compound  symmetry  case  method  energy of the lowest unoccupied d state relative to the CBM (G0W0 on HSE06) [eV]
rhombohedral Zn2GaMoO5  R3m  start: HSE06  spin-polarised G₀W₀@HSE06  1.98